DFT-r2SCAN gives the (312) surface of CaZn11 (I41/amd) a surface energy σ of 1.14 J/m2.
DFT-HSE06 gives monoclinic Ca2TmSbO6 (P2_1/c) (remark: 4f levels left out) a calculated minimum direct band gap of 6.11 eV.
PBEsol, from the optical spectrum predicts that orthorhombic Sc2HfN3 (Immm) (wavelength: 633, thickness: 10) has a Drude plasma frequency of 5.77 eV.
AMSET without the carriers' screening of phonons (r2SCAN's bands fitted to HSE06's, with spin-orbit coupling) predicts that Bi2Si3O9 (P63/m) has a hole mobility at 600 K (AMSET) of 1 cm2/V·s, a maximum p-type power factor at 600 K from AMSET of 1.8 μW/(cm K²), an AMSET-predicted Seebeck coefficient α at nh = 10¹⁹ cm⁻³ and T = 600 K of 447 μV/K, a dimensionless figure of merit at 600 K, optimized over hole concentration, for an assumed phonon thermal conductivity of 0.10, an AMSET-calculated p-type mobility at 600 K along the axis with the second-highest mobility of 1 cm2/V·s and an intrinsic hole–polar-phonon scattering rate at 600 K of 664.8 per ps.
r2SCAN+rVV10 predicts that rhombohedral ZnInAsTe (R3m) has an incompressibility of 56 GPa.
DFT-r2SCAN gives cubic terbium dialuminide (Fd-3m) a formation energy per atom of -0.59 eV atom⁻¹.
DFT-r2SCAN gives Li2MgO2 (P-3m1) a formation energy per atom of -2.36 eV atom⁻¹.
r2SCAN+rVV10 gives trigonal NiVTe2 (P-3m1) a formation energy per atom of -0.32 eV atom⁻¹.
DFT-r2SCAN predicts that hexagonal SrGaSn(10-14) surface (P6_3/mmc) has a surface energy σ of 0.57 J/m2.
r2SCAN+U predicts that MgMo2O4 (Fd-3m) has an EFM − E_min (minimum over collinear and non-collinear orders) of 217 meV per magnetic atom.
DFT-r2SCAN gives orthorhombic Y2B4C (Pbam) an incompressibility of 165 GPa.
DFT-r2SCAN predicts that orthorhombic Ti3AlO (Cmcm) has a ρ(300 K) for 8 nm × 8 nm wire (r2SCAN, SOC-corrected where applicable) of 33.5 μΩ-cm, a τ_Drude (300 K, r2SCAN, SOC-corrected where applicable) of 10.9 fs, a phonon contribution to the resistivity at 77 K from Ziman's formula with the r2SCAN functional and any spin-orbit coupling (SOC) correction of 4.82 μΩ-cm, an unscreened plasma frequency ωp from the r²SCAN functional of 3.02 eV, a relative increase in electron-phonon resistivity with temperature at room temperature in r²SCAN (spin-orbit correction included, if any) of 0.401 % per K and a resistivity along the most resistive direction divided by that along the least resistive (r²SCAN, any spin-orbit correction included) of 3.87.
DFT-r2SCAN predicts that ZrSnO3 (R-3) has a cell volume per atom of 18.2 Å³ per atom.
DFT-r2SCAN gives cubic Ga8SbAs7 (F-43m) a cell volume per atom of 23.5 Å³ per atom.
r2SCAN+rVV10 predicts that orthorhombic NbFeSi (Pnma) has a width of the photon-energy interval showing hyperbolic behaviour of 0.00 eV, a chroma √(a*² + b*²) of 3, a CIELAB lightness of 77, an a* (CIE 1976 L*a*b*) of 0.00, a color coordinate b* of 3 and a plasma energy (minimum over polarisation directions) of 2.38 eV.
DFT-r2SCAN predicts that hexagonal gallium iodate(11-21) surface (P6_3) has a surface energy σ of 0.59 J/m2.